Ba6SeS5 (C2/m), at 300 K by r2SCAN+rVV10 → phonon thermal conductivity 5.4 W m⁻¹ K⁻¹, phonon thermal conductivity of the isotopically pure crystal 5.4 W m⁻¹ K⁻¹, lattice thermal conductivity at a grain size of 100 nm 2.8 W m⁻¹ K⁻¹, lattice thermal diffusivity 4.5 mm²/s, ρc_v 1.20 MJ/(m³ K), Cv-weighted anharmonic phonon linewidth as % of frequency 2.2
BeZnTe2 (Pna21) by r2SCAN → refractive index for polarisation parallel to the a-axis 2.680, refractive index nb (E ∥ b) 2.701, nc 2.727